Compound; System; Method; Remark; Result
P-4m2 phase of Si3Ge with selenium substituted for 2.08% of its silicon atoms (7.5×10²⁰ dopants per cm³); long-range-ordered alloy, q = 0 dopant with periodic images, nearest neighbors 2 Si and 2 Ge, r2SCAN lattice of the undoped host, site point group mm2, no SOC; HSE06 on r2SCAN geometries; "not checked against measurements; another form is close in energy, and other methods may prefer it; its carriers are neither clearly free nor bound"; Ec(0.33 of Γ→Z) − E_CBM in the undoped host 0.179 eV
Si3Ge (P-4m2) with Tl on 6.25% of the Ge sites (7.5×10²⁰ cm⁻³); ordered alloy, periodic array of neutral dopants, at the undoped r2SCAN lattice, no spin-orbit coupling; HSE06 on r2SCAN geometries; not checked against measurements; "Ec(0.33 of Γ→Z) − E_CBM in the undoped host 0.179 eV; change on doping in the energy of the conduction valley at 0.33 of the way from Γ to Z relative to the band edge 0.013 eV"
P-4m2 phase of Si3Ge with thallium substituted for 2.08% of its silicon atoms (7.5×10²⁰ dopants per cm³); long-range-ordered alloy, q = 0 dopant with periodic images, nearest neighbors 2 Si and 2 Ge, r2SCAN lattice of the undoped host, site point group mm2, no SOC; TASK on r2SCAN geometries; "not checked against measurements; another form is close in energy, and other methods may prefer it"; "Ec(0.33 of Γ→Z) − E_CBM in the undoped host 0.254 eV; change on doping in the energy of the conduction valley at 0.33 of the way from Γ to Z relative to the band edge -0.002 eV"